| compound | space group | case | theory | remark | segregation energy per Ir atom from the bulk to the relaxed fracture surface (negative for an embrittler) [eV] | change in relaxed work of separation ΔW_sep/W_sep,0 relative to the pure crystal [%] |
|---|---|---|---|---|---|---|
| Cu | Fm-3m | cleavage through a sheet of Ir on Cu sites in the (100) plane, 3.92 Ir per nm² or 1 per 4 primitive cells of the plane, neutral cell, cut between atomic planes 1.79 Å apart | DFT-r2SCAN | this method missed its lab check | 0.61 | 10.9 |